[r2SCAN on HSE06 geometries] bixbyite indium sesquioxide, Os substituting for In (Os_{In}), charge +1, spin 1, on the In site with 6 O at a mean 2.18 Å, about Ci symmetry, nucleus: In with 6 O at 2.12 to 2.29 Å, 3.35 Å from the atom with the most spin, mean of 2 alike (remark: the sign means little, as η is near 1): NQCC of ¹¹⁵In = 125 MHz